1. HfZrO4 (space group Pc), W on Hf's site, polar orthorhombic phase, Hf and Zr in alternate (001) planes, charge -2, spin 1, about C1 symmetry, nucleus: Hf with 7 O at 2.06 to 2.24 Å, 3.29 Å from the atom with the most spin: PBEsol on HSE06 geometries (remark: this charge is never the stable one) ∫(ρ↑ − ρ↓) dV over the atom's Voronoi cell 0.036 electrons
2. 3C-SiC (space group No. 216), vanadium replacing Si, 3C polytype, charge 0, spin 1/2, about D2d symmetry, nucleus: Si with 4 C at 1.88 to 1.89 Å, 3.09 Å from the atom with the most spin, mean of 4 alike: r2SCAN on HSE06 geometries ∫(ρ↑ − ρ↓) dV over the atom's Voronoi cell 0.000 electrons
3. rutile (TiO2), Mo replacing Ti, charge 0, spin 1, about C2h symmetry, nucleus: Ti with 6 O at 1.89 to 2.00 Å, 2.97 Å from the atom with the most spin, mean of 2 alike: PBEsol on HSE06 geometries ∫(ρ↑ − ρ↓) dV over the atom's Voronoi cell 0.059 electrons
4. diamond-cubic Ge (space group Fd-3m), S on Ge's site next to interstitial O, at the measured lattice, charge +1, spin 1/2, about C1 symmetry, nucleus: Ge with 3 Ge at 2.43 to 2.45 Å, with the most spin: hybrid DFT (HSE06) ∫(ρ↑ − ρ↓) dV over the atom's Voronoi cell 0.425 electrons, integrated s spin density inside the atomic PAW sphere 0.052 electrons, local p-channel spin population (PAW-sphere projection) 0.198 electrons, Nd↑ − Nd↓ in the atom's PAW sphere -0.001 electrons
5. zircon-type HfSiO4, defect pair of an O vacancy and Ti replacing Hf, charge +1, spin 1/2, about Cs symmetry, nucleus: O with 1 Si at 1.62 Å, 1 Ti at 2.02 Å and 1 Hf at 2.20 Å, 2.02 Å from the atom with the most spin: r2SCAN on HSE06 geometries ∫(ρ↑ − ρ↓) dV over the atom's Voronoi cell 0.014 electrons
6. GaN, Au replacing Ga, charge +1, spin 3/2, about C3v symmetry, nucleus: Au with 4 N at 2.12 Å, part of the defect and with the most spin: r2SCAN on HSE06 geometries ∫(ρ↑ − ρ↓) dV over the atom's Voronoi cell 0.793 electrons
7. Si, defect pair of substitutional Se and substitutional Pt, charge 0, spin 1, about C3v symmetry, nucleus: Si with 4 Si at 2.36 Å, 5.94 Å from the atom with the most spin, mean of 6 alike: PBEsol on HSE06 geometries (remark: the ground state is unsure; a mean over unlike nuclei or directions; not a gapped ground state in this method; sensitive to the k-mesh) ∫(ρ↑ − ρ↓) dV over the atom's Voronoi cell 0.019 electrons
8. zinc-blende SiGe (space group F-43m), Co on Si's site, an ordered alloy, charge 0, spin 1/2, about C3v symmetry, nucleus: Ge with 4 Si at 2.39 to 2.40 Å, 6.05 Å from the atom with the most spin, mean of 3 alike: PBEsol on HSE06 geometries (remark: another electronic state than HSE06's; may be spin-contaminated) ∫(ρ↑ − ρ↓) dV over the atom's Voronoi cell 0.017 electrons